With DFT (r2SCAN), we obtain for trigonal Zr3Fe8Ga intermetallic (space group P3m1) a formation energy of -0.15 eV atom⁻¹.

Calculations on tetragonal calcium yttrium cobalt phosphide (Ca3YCo8P8) (space group P4/mmm) with DFT (r2SCAN) yield a saturation magnetic polarisation J_s of 0.25 T and a spin polarization ratio at the Fermi level of 14 %.

Calculations on monoclinic silver nickel selenide (AgNiSe3) (space group C2/m) with DFT (r2SCAN) yield a bulk modulus B of 72 GPa.

With DFT (r2SCAN), we obtain for orthorhombic hafnium iridium silicide (Hf3Ir2Si3) (space group Cmcm) a volume of 16.2 Å³ per atom.